First-principles data

Compound	Space group	System	Method	Remark	Total magnetic moment per atom [μB per atom]	measured
cubic Co₄IrZr	#216	-	r2SCAN meta-GGA	-	1.20	-
hematite (Fe₂O₃)	-	at 10 GPa	HSE06 hybrid DFT	doubtful: the result may owe much to the strain of another method's geometry	0.40	Fe2O3 (α (hematite), R-3c) at ambient pressure: saturation moment per atom 0.002 μB (in a saturating field, along perpendicular to [111], weak ferromagnetic moment of canted antiferromagnet)
trigonal MnCaTeSO₈	#156	-	DFT (PBEsol)	-	0.42	-
rhombohedral CoFeF₆	#148	-	HSE06 hybrid DFT	-	0.12	-
UCo2Ge2	I4/mmm	+2.4% biaxial strain in the (001) plane	DFT-LDA	-	0.47	-
WCr2PtN	P4/mmm	-	r²SCAN+SOC	-	0.00	-
orthorhombic Ni₂MgO₄	#63	-	r2SCAN meta-GGA	-	0.29	-
tetragonal AlFeGe	#107	-	DFT-LDA	-	0.33	-
Y2CoIr2Pd	C2/m	-	HSE06 hybrid DFT	not the ground state	0.41	-
Mn2AgSnTe4	I-42m	-	revTPSS	-	0.00	-
cubic Pu₄SeS₃	#221	(001) in-plane biaxial strain of +2.4%	HSE06 hybrid DFT	-	2.93	-
LaMn2SiGeC	P4mm	-	r²SCAN+SOC	-	0.99	-
monoclinic Ni₈Pt₂Co	#12	(010) in-plane biaxial strain of +1%	HSE06 hybrid DFT	-	0.88	-
Bi2RuFeO6	R-3m	-	rSCAN	-	0.60	-
Mn2CoNi4	Imm2	-	DFT (PBEsol)	doubtful	0.43	-
monoclinic Cr₂CuS₄	#10	-	HSEsol	-	0.72	Cr2CuS4 (normal spinel, Fd-3m): saturation moment per atom 0.654 μB
orthorhombic Ni₃CuFe	#44	-	r2SCAN meta-GGA	-	0.96	-
trigonal GaMnVC	#164	-	DFT (PBEsol)	-	0.56	-
hexagonal GaRhPu	#189	-	DFT (PBEsol)	not the ground state	1.67	-
trigonal FeBaSeO₆	#149	in the BaFeTeO₆ lattice	r2SCAN meta-GGA	-	0.22	-
CoGaB2O6	R-3	spins ferromagnetic	LDA+U	-	0.40	-
triclinic Mn₂Cd₂SSe₃	#1	uniaxially strained by +2.4% along [001], zero transverse strain	CAM-B3LYP	-	0.00	-
tetragonal Ag₃Mn	#123	-	AM05	-	0.00	-
hexagonal VSe	#194	+2% biaxial (0001) strain at constant perpendicular cell length	HSE06 hybrid DFT	not the ground state	1.50	-
orthorhombic Ni₂PtFe₃	#51	-	rSCAN	-	1.72	-
orthorhombic VClBr₃	#31	at 0.5 GPa	r²SCAN+D3(BJ)	-	0.20	-
TiIn2AlO6	R3	-1% biaxial strain in the (0001) plane	r2SCAN meta-GGA	-	0.09	-
tetragonal Cd₂Co₃	#123	-	DFT (PBEsol)	-	0.79	-
tetragonal In₃Ir₄Fe	#123	+2.4% biaxial (001) strain at constant perpendicular cell length	GAM	doubtful: it relaxed to a cell whose proportions differ from the given one's by over 8%	0.62	-
rhombohedral TiFe₃Bi₃CaO₁₂	#146	in the SrBi₃Fe₃TiO₁₂ lattice	BEEF-vdW	-	0.75	-
tetragonal PtCu₂Ti	#123	-	r²SCAN-L	-	0.22	-
monoclinic Au₆PdCoMn	#8	-	DFT (PBEsol)	-	0.68	-